Calculations on the reaction H2 → H* + H* (dissociative adsorption) on bare α-quartz SiO2(0001), closed by siloxane bridges (1.44 nm² cell) with r2SCAN+rVV10 (remark: another bond may react more easily; may be largely strain; charges from the smooth valence density) yield a total Bader charge of the atoms that came from the gas (with the products adsorbed) of 0.02 e.
With r2SCAN+rVV10, we obtain for the etch step CHF3(g) → CF2 (near the surface, with no covalent bond to it) + F (on 2 Ga) + H (on 1 O) (CHF3 breaking its C-F bond) on adsorbate-free β-Ga2O3(010) (1.37 nm² cell) (remark: other bonds change too; the surface is metastable, as it has a lower form; charges from the smooth valence density) a total Bader charge of the atoms that came from the gas (at the transition state) of -0.05 e.